Computed values

## a-SiO$_{2}$ (4.1 OH/nm²), reaction O-H* + MoO2Cl2 → O-MoO2Cl* + HCl at a full inhibitor layer of methanesulfonic acid (bound by MeSO3H + OH* → CH3SO3* + H2O; 3.4 per nm²), in-plane cell area 1.45 nm²
HSE06-D3(BJ)//r2SCAN+rVV10 results
remark: not checked against measurements; one patch of a glass that a learned potential made; the slab has a lower form
E$_{TS}$ relative to the separated reactants: 1.48 eV
activation barrier from the adsorbed state: 2.19 eV
reaction energy from the separated reactants to the adsorbed products: 0.26 eV
overall reaction energy, separated reactants to separated products: 0.62 eV